Computed values

With r²SCAN + SOC, we obtain for electrons in C8H8O4Zn (space group P-1) a thermoelectric power (TEP) at 300 K with doping of 1e+18 per cubic centimetre of -557 uV/K, a thermoelectric power (TEP) at 300 K with doping of 1e+19 per cubic centimetre of -359 uV/K, a thermoelectric power (TEP) at 300 K with doping of 1e+20 per cubic centimetre of -170 uV/K and a thermoelectric power (TEP) at 300 K with doping of 1e+21 per cubic centimetre of -23 uV/K.
Calculations on rock-salt lead telluride (space group Fm-3m, no. 225) with r²SCAN+rVV10 yield a vibrational contribution to the free energy at 50 K of 10 meV/atom, a vibrational contribution to the free energy at 100 K of -1 meV/atom, a vibrational contribution to the free energy at 200 K of -40 meV/atom, a vibrational contribution to the free energy at 298 K of -91 meV/atom, a vibrational contribution to the free energy at 600 K of -293 meV/atom and a vibrational contribution to the free energy at 1000 K of -620 meV/atom.